Calculated properties

| Compound | Space group | System | Theory | Result | measured |
|---|---|---|---|---|---|
| CuKSe | P63/mmc, hexagonal | - | r2SCAN+rVV10 | crystallographic density D_x 4.27 g cm⁻³; decomposition energy ΔE_d (compound minus competing phases) 11 meV per atom; cohesive energy of the solid 3.39 eV atom⁻¹ | - |
| Al2Ag10La | C2/m, monoclinic | no spin | DFT (r2SCAN) | crystallographic density D_x 8.75 g cm⁻³; cohesive energy of the solid 3.22 eV atom⁻¹; DOS at E_F 0.331 per eV per atom | - |
| ThGe2 | Cmmm | - | DFT (r2SCAN) | crystallographic density D_x 8.89 g cm⁻³; decomposition energy ΔE_d (compound minus competing phases) -51 meV per atom; cohesive energy of the solid 5.23 eV atom⁻¹; DOS at E_F 0.32 per eV per atom | ThGe2 (phase not stated): density = 8.64 g/cm³ (theoretical) |
| Zn2Pt3Li4 | Cccm, orthorhombic | - | r2SCAN+rVV10 | crystallographic density D_x 10.48 g cm⁻³; decomposition energy ΔE_d (compound minus competing phases) 28 meV per atom; cohesive energy of the solid 3.67 eV atom⁻¹; DOS at E_F 0.29 per eV per atom | - |
| schafarzikite (FeSb2O4) | - | - | r2SCAN+U | crystallographic density D_x 5.40 g cm⁻³; decomposition energy ΔE_d (compound minus competing phases) -15 meV per atom | density = 5.53 g/cm³ (schafarzikite, single crystal) |
| SnS2 | Fdd2 | - | DFT (r2SCAN) | crystallographic density D_x 3.15 g cm⁻³; decomposition energy ΔE_d (compound minus competing phases) 80 meV per atom; cohesive energy of the solid 3.47 eV atom⁻¹ | SnS2 (P-3m1): cohesive energy = 3.49 eV per atom (heats of formation); SnS2 (α): density = 4.5 g/cm³ |
| GaZn2LiS4 | I-42m, tetragonal | - | DFT (r2SCAN) | crystallographic density D_x 3.55 g cm⁻³; decomposition energy ΔE_d (compound minus competing phases) 2 meV per atom; cohesive energy of the solid 3.47 eV atom⁻¹ | - |
| Zr2BSb | P63/mmc, hexagonal | - | DFT (r2SCAN) | crystallographic density D_x 6.82 g cm⁻³; decomposition energy ΔE_d (compound minus competing phases) 169 meV per atom; cohesive energy of the solid 5.79 eV atom⁻¹; DOS at E_F 0.50 per eV per atom | - |
| Ti3TeS5 | P3m1 | - | r2SCAN+rVV10 | crystallographic density D_x 3.87 g cm⁻³; decomposition energy ΔE_d (compound minus competing phases) 35 meV per atom; cohesive energy of the solid 5.03 eV atom⁻¹; DOS at E_F 0.24 per eV per atom | - |
| Ga2Zn4O7 | P63/mmc, hexagonal | - | DFT (r2SCAN) | crystallographic density D_x 5.87 g cm⁻³; decomposition energy ΔE_d (compound minus competing phases) 63 meV per atom; cohesive energy of the solid 4.20 eV atom⁻¹ | - |
| Bi4CaO9 | P2/c, monoclinic | - | DFT (r2SCAN) | crystallographic density D_x 8.23 g cm⁻³; decomposition energy ΔE_d (compound minus competing phases) 26 meV per atom; cohesive energy of the solid 4.04 eV atom⁻¹ | - |
| Pm3CO2 | C2/c, monoclinic | - | DFT (r2SCAN) | crystallographic density D_x 8.04 g cm⁻³; decomposition energy ΔE_d (compound minus competing phases) -49 meV per atom; DOS at E_F 0.20 per eV per atom | - |
| Sc2CdO4 | Fd-3m, cubic | - | DFT (r2SCAN) | crystallographic density D_x 4.86 g cm⁻³; decomposition energy ΔE_d (compound minus competing phases) 2 meV per atom; cohesive energy of the solid 6.04 eV atom⁻¹ | - |
| AlPtBa2 | Amm2, orthorhombic | - | DFT (r2SCAN) | crystallographic density D_x 6.16 g cm⁻³; decomposition energy ΔE_d (compound minus competing phases) 110 meV per atom; cohesive energy of the solid 3.95 eV atom⁻¹; DOS at E_F 0.82 per eV per atom | - |
| Zr5Rh2In4 | Pbam | - | DFT (r2SCAN) | crystallographic density D_x 8.23 g cm⁻³; decomposition energy ΔE_d (compound minus competing phases) -37 meV per atom; cohesive energy of the solid 5.09 eV atom⁻¹; DOS at E_F 0.27 per eV per atom | - |
| V3NbO8 | Cmmm, orthorhombic | - | r2SCAN+U | crystallographic density D_x 4.96 g cm⁻³; decomposition energy ΔE_d (compound minus competing phases) 14 meV per atom | - |
| Cr2Hf2C3 | C2/m, monoclinic | - | DFT (r2SCAN) | crystallographic density D_x 10.00 g cm⁻³; decomposition energy ΔE_d (compound minus competing phases) 56 meV per atom; cohesive energy of the solid 6.64 eV atom⁻¹; DOS at E_F 0.35 per eV per atom | - |
| LiTi2N | P63/mmc | - | DFT (r2SCAN) | crystallographic density D_x 3.34 g cm⁻³; decomposition energy ΔE_d (compound minus competing phases) 204 meV per atom; DOS at E_F 0.27 per eV per atom | - |
| Ta2Ru6B | Fm-3m | - | DFT (r2SCAN) | crystallographic density D_x 13.20 g cm⁻³; decomposition energy ΔE_d (compound minus competing phases) 13 meV per atom; cohesive energy of the solid 7.02 eV atom⁻¹; DOS at E_F 0.63 per eV per atom | - |
| MgNiIr | Imma | - | DFT (r2SCAN) | crystallographic density D_x 10.54 g cm⁻³; decomposition energy ΔE_d (compound minus competing phases) 15 meV per atom; cohesive energy of the solid 4.77 eV atom⁻¹; DOS at E_F 0.68 per eV per atom | - |
| Fe4CoBi5O15 | P1, triclinic | - | r2SCAN+U | crystallographic density D_x 7.71 g cm⁻³; decomposition energy ΔE_d (compound minus competing phases) 16 meV per atom | - |
| Al3Co4Ge | Pmmm, orthorhombic | - | DFT (r2SCAN) | crystallographic density D_x 7.04 g cm⁻³; decomposition energy ΔE_d (compound minus competing phases) 27 meV per atom; cohesive energy of the solid 4.59 eV atom⁻¹; DOS at E_F 0.25 per eV per atom | - |
| Ni2CoMg4C5 | P-1, triclinic | - | r2SCAN+rVV10 | crystallographic density D_x 3.66 g cm⁻³; decomposition energy ΔE_d (compound minus competing phases) 172 meV per atom; cohesive energy of the solid 4.93 eV atom⁻¹ | - |
| Al4Sc10O3 | I4/mmm, tetragonal | - | DFT (r2SCAN) | crystallographic density D_x 3.31 g cm⁻³; decomposition energy ΔE_d (compound minus competing phases) 52 meV per atom; cohesive energy of the solid 5.10 eV atom⁻¹; DOS at E_F 0.59 per eV per atom | - |
| Tb2OSeF2 | P63/m, hexagonal | - | DFT (r2SCAN) | crystallographic density D_x 7.76 g cm⁻³; decomposition energy ΔE_d (compound minus competing phases) -10 meV per atom | - |
| IrBa3O7 | P4/mbm, tetragonal | - | DFT (r2SCAN) | crystallographic density D_x 6.84 g cm⁻³; decomposition energy ΔE_d (compound minus competing phases) 112 meV per atom; cohesive energy of the solid 4.95 eV atom⁻¹; DOS at E_F 0.38 per eV per atom | - |
| YBa5O6 | C2/m, monoclinic | - | r2SCAN+rVV10 | crystallographic density D_x 6.25 g cm⁻³; decomposition energy ΔE_d (compound minus competing phases) 20 meV per atom; cohesive energy of the solid 5.65 eV atom⁻¹; DOS at E_F 0.16 per eV per atom | - |
| ZnBaSi | P63/mmc, hexagonal | - | DFT (r2SCAN) | crystallographic density D_x 4.76 g cm⁻³; decomposition energy ΔE_d (compound minus competing phases) -31 meV per atom; cohesive energy of the solid 3.19 eV atom⁻¹; DOS at E_F 0.20 per eV per atom | - |
| YKO2 | R-3m, rhombohedral | - | DFT (r2SCAN) | crystallographic density D_x 4.15 g cm⁻³; decomposition energy ΔE_d (compound minus competing phases) -141 meV per atom; cohesive energy of the solid 5.68 eV atom⁻¹ | - |
| Co5Fe | P-3m1, trigonal | - | DFT (r2SCAN) | crystallographic density D_x 8.73 g cm⁻³; decomposition energy ΔE_d (compound minus competing phases) 9 meV per atom; cohesive energy of the solid 4.78 eV atom⁻¹; DOS at E_F 0.77 per eV per atom | - |
| Hf2TiO6 | P42/mnm | - | r2SCAN+rVV10 | crystallographic density D_x 7.87 g cm⁻³; decomposition energy ΔE_d (compound minus competing phases) 57 meV per atom; cohesive energy of the solid 7.58 eV atom⁻¹ | - |
| MgZn4Se5 | P3m1 | - | DFT (r2SCAN) | crystallographic density D_x 4.82 g cm⁻³; decomposition energy ΔE_d (compound minus competing phases) 14 meV per atom; cohesive energy of the solid 2.99 eV atom⁻¹ | - |